DFT results

Q: What does PBEsol ΔSCF on r2SCAN+rVV10 geometries give for a surface W atom (bonded to H and 10 W, and to C of the adsorbate; level with the adsorbate-free surface's top heavy atom) beside the adsorbed product of the step AlMe3 → AlMe2* + Me* on pristine W(110) (θ = 0.88 nm⁻²) (remark: its lab check passed, but had no case like this; the product may have lower forms)?
A: The core-level W 4f7/2 binding energy (from the Fermi level, calibrated to one measured line) is 31.23 eV and the core-level W 4f7/2 binding-energy shift (relative to the substrate's own line) is -0.16 eV.